DFT results

With r²SCAN, we obtain for PuRhP (space group P63/mmc, no. 194) a formation energy of -1.21 eV per atom.
Calculations on Sr2Ca6IrAu (space group Fm-3m, no. 225) with r²SCAN yield a formation energy of -0.30 eV per atom.